At the r2SCAN with HSE06 band edges + a hydrogenic model with r2SCAN's band mass level, a substitutional Sb impurity at the Si site ($\mathrm{Sb_{Si}}$) in 4H-SiC (substitutional 2b site bonded to 4 C, mean bond length at the site 1.89 Å, chemical-potential limit that minimises the formation energy, μ_Sb − μ_Sb(elemental) = 0 eV, μ_Si − μ_Si(elemental) = -0.59 eV) (remark: not checked against measurements) shows an E$_{f}$(q = 0, E$_{F}$ = E$_{VBM}$) of 4.57 eV.
At the r2SCAN with HSE06 band edges level, a substitutional In impurity at the Si site ($\mathrm{In_{Si}}$) in sinoite (Si$_{2}$ON$_{2}$) (under the most favourable growth conditions for the dopant, Δμ_In = 0 eV and Δμ_Si = -1.69 eV relative to the elemental phases) (remark: not converged with the cell's size; not checked against measurements) shows an E$_{f}$(q = -1, E$_{F}$ = E$_{VBM}$) of 5.99 eV, an E$_{f}$(q = -2, E$_{F}$ = E$_{VBM}$) of 12.47 eV and a defect formation energy E^f for a mid-gap Fermi level of 2.69 eV.
At the r2SCAN with HSE06 band edges level, a substitutional Sn impurity at the Mg site ($\mathrm{Sn_{Mg}}$) in sellaite (MgF$_{2}$) (under the most favourable growth conditions for the dopant, Δμ_Sn = 0 eV and Δμ_Mg = -4.31 eV relative to the elemental phases) (remark: not checked against measurements) shows an E$_{f}$(q = +1, E$_{F}$ = E$_{VBM}$) of -2.73 eV, an E$_{f}$(q = 0, E$_{F}$ = E$_{VBM}$) of 1.75 eV, an E$_{f}$(q = -1, E$_{F}$ = E$_{VBM}$) of 10.79 eV, an E$_{f}$(q = -2, E$_{F}$ = E$_{VBM}$) of 20.46 eV and a defect formation energy E^f for a mid-gap Fermi level of 1.75 eV.
According to r2SCAN+rVV10 with HSE06 band edges, Ta on In's site in In3AlAs4 (P-43m) (an ordered alloy, in the growth that favours it most, with chemical potentials relative to the elements of -0.6 eV for Ta and 0 eV for In) (remark: not checked against measurements) has an E$_{f}$(q = +2, E$_{F}$ = E$_{VBM}$) of 1.41 eV, an E$_{f}$(q = +1, E$_{F}$ = E$_{VBM}$) of 1.80 eV, an E$_{f}$(q = 0, E$_{F}$ = E$_{VBM}$) of 2.66 eV and a defect formation energy E^f for a mid-gap Fermi level of 2.32 eV.
At the r2SCAN with HSE06 band edges level, a substitutional Sn impurity at the Hf site ($\mathrm{Sn_{Hf}}$) in tetragonal HfO$_{2}$ (under the most favourable growth conditions for the dopant, Δμ_Sn = 0 eV and Δμ_Hf = -5.63 eV relative to the elemental phases) (remark: not checked against measurements) shows an E$_{f}$(q = 0, E$_{F}$ = E$_{VBM}$) of 0.57 eV, an E$_{f}$(q = -1, E$_{F}$ = E$_{VBM}$) of 5.33 eV, an E$_{f}$(q = -2, E$_{F}$ = E$_{VBM}$) of 9.18 eV and a defect formation energy E^f for a mid-gap Fermi level of 0.57 eV.
At the r2SCAN with HSE06 band edges level, a substitutional Ge impurity at the Ti site ($\mathrm{Ge_{Ti}}$) in tetragonal TiPbO$_{3}$ (P4mm) (under the most favourable growth conditions for the dopant, Δμ_Ge = -0.16 eV and Δμ_Ti = -4.66 eV relative to the elemental phases) (remark: not checked against measurements) shows an E$_{f}$(q = 0, E$_{F}$ = E$_{VBM}$) of 0.52 eV and a defect formation energy E^f for a mid-gap Fermi level of 0.52 eV.
At the r2SCAN with HSE06 band edges level, a substitutional S impurity at the O site ($\mathrm{S_{O}}$) in hexagonal La$_{2}$O$_{3}$ (Wyckoff position 1a, coordinated by 6 La and 6 O at 2.94 Å on average, most favourable growth limit, μ_S − μ_S(element) = -5.01 eV and μ_O − μ_O(element) = -6.12 eV) (remark: not checked against measurements) shows an E$_{f}$(q = 0, E$_{F}$ = E$_{VBM}$) of 1.10 eV and a defect formation energy E^f for a mid-gap Fermi level of 1.10 eV.
According to r2SCAN with HSE06 band edges, a substitutional vanadium impurity at the Zr site in baddeleyite (ZrO$_{2}$) (under the most favourable growth conditions for the dopant, Δμ_V = -4.04 eV and Δμ_Zr = -7.38 eV relative to the elemental phases) (remark: not checked against measurements) has an E$_{f}$(q = +1, E$_{F}$ = E$_{VBM}$) of -1.20 eV, an E$_{f}$(q = 0, E$_{F}$ = E$_{VBM}$) of 0.94 eV, an E$_{f}$(q = -1, E$_{F}$ = E$_{VBM}$) of 3.69 eV, an E$_{f}$(q = -2, E$_{F}$ = E$_{VBM}$) of 8.20 eV and a defect formation energy E^f for a mid-gap Fermi level of 0.94 eV.